| Compound | Symmetry | System | Method | Remark | Result |
|---|---|---|---|---|---|
| ordered Hf$_{0.5}$Ti$_{0.5}$Si | Pmn2$_1$, orthorhombic | - | PBEsol | - | density of states within about 0.2 eV of the Fermi level 0.279 states/eV per atom |
| rock-salt zirconium mononitride(001) slab | Fm$\bar{3}$m, cubic | 11.4-Å-thick slab | optB86b-vdW | - | density of states within about 0.2 eV of the Fermi level 0.360 states/eV per atom |
| LaFeSi(100) slab | P4/nmm, tetragonal | 6.1-Å-thick slab | r²SCAN+rVV10 | - | density of states within about 0.2 eV of the Fermi level 0.530 states/eV per atom; spin polarisation near the Fermi level -18.27 %; largest spin moment on one atom 2.007 μB |
| RbNiFeAs2 | I-4m2 | (100) surface, 5.7 Å film | LDA | doubtful | density of states within about 0.2 eV of the Fermi level 0.969 states/eV per atom |